| Formula | Case | Functional | Remark | Result |
|---|---|---|---|---|
| Ru (0001), bare | reaction [C6H17N2Si]* + Ru(tmm)(CO)3 → [C6H17N2Si]Ru(tmm)(CO)2* + CO (Ru(tmm)(CO)3 = tricarbonyl(trimethylenemethane)ruthenium) at a full inhibitor layer of bis(dimethylamino)dimethylsilane (bound by SiMe2(NMe2)2 → SiC6H17N2* + ½ H2; 1.9 per nm²), simulation cell cross-section 1.57 nm² | r²SCAN+rVV10 | not checked against measurements | ΔE_rxn (separated reactants → adsorbed products) 0.84 eV; net reaction energy with reactants and products at infinite separation 0.87 eV |
| reaction Mo(Cp)* → Mo* + (Cp)* on Mo(110) | - | rev-vdW-DF2 | this method puts whole depositions too far uphill | reaction energy at infinite separation of the adsorbed species -0.03 eV |